DFT results

Σ59 (7-13)[11-2] symmetric tilt CSL boundary in Al (fcc) / PBEsol (remark: the same calculation in r2SCAN missed its lab check) / specific grain boundary energy 0.556 J/m2
bare Cu(111), reaction SiMe3(OMe) → SiMe3* + OMe* (SiMe3(OMe) = methoxytrimethylsilane), 0.88 nm² cell / RPBE//r²SCAN+rVV10 (remark: r2SCAN+rVV10 missed its lab check on barriers) / barrier height measured from the adsorbed state 1.91 eV / apparent activation energy relative to the separated reactants 2.51 eV
the gas-phase reaction GaH2(NCO) → GaH2 + NCO / CCSD(T)//PBE0-D3(BJ) (remark: not checked against measurements) / BDE at 298 K 447.6 kJ/mol
Ge(111), with one H on each top Ge atom, etch step (*Ge)3GeH + H2O(g) + H2O(g) → (*Ge)3Ge(OH) + H2(g) + H2O(g) (H2O replacing H, with a second H2O as the proton's relay), 1.25 nm² cell / RPBE//r²SCAN+rVV10 (remark: not checked against measurements) / simultaneous adsorption energy of both reactant molecules (below zero when bound) 0.03 eV / net energy change from isolated reactants to isolated products 0.10 eV / energy of the adsorbed products relative to the separated reactants 0.02 eV / energy cost of releasing both volatile products from the surface into the gas phase 0.08 eV
initially clean NiAl(110) after adsorption of 4.3 S atoms per nm², reaction 1/2 S2(g) → S(surface), 0.92 nm² cell / r²SCAN+rVV10 (remark: this method missed its lab check) / mean ΔE_rxn from zero up to this coverage -2.62 eV / ΔE_r averaged over the coverage interval starting at 1.1 nm⁻² and ending at this coverage -2.60 eV
organosilicate glass (SiCOH) with one methyl group to each Si (modelled as Si22C22O33H66), reaction Si-CH3 + HF → Si-F + CH4 of one molecule with one Si-CH3 bond, at one 1.84 Å bond picked as typical, with the attacked Si bonded to 3 O and 1 C, and the leaving C to 3 H and 1 Si at angles of 109°, 111° and 113° to the bond / PBE0-D3(BJ) on r²SCAN+rVV10 geometries (remark: the same calculation in r2SCAN+rVV10 missed its lab check on reaction energies; the glass is a bond-switching model) / ΔE_rxn (vs. free molecule + empty glass, by-product removed to the gas phase, negative = favourable) -1.44 eV
amorphous InGaZnO4 quenched at 270 K/ps, O atom (bonded to 2 In and 2 Zn at 1.98 to 2.13 Å), defect-free, quenched sample 4 / HSE06 on r²SCAN geometries (remark: such values missed their lab check; a learned potential made the glass) / ¹⁷O quadrupolar coupling constant C_Q -1.20 MHz
amorphous Ta2O5 film surface with an areal OH density of 4.7/nm², reaction Mo(C6H6)2 → Mo(C6H6)* + C6H6, 1.27 nm² cell / HSE06-D3(BJ)//r²SCAN+rVV10 (remark: r2SCAN+rVV10 missed its lab check on barriers; a lower path may exist; a structure isn't fully relaxed; one patch of a glass that a learned potential made; the products lie above the transition state; the slab has a lower form) / barrier height measured from the adsorbed state 2.00 eV / apparent activation energy relative to the separated reactants 0.63 eV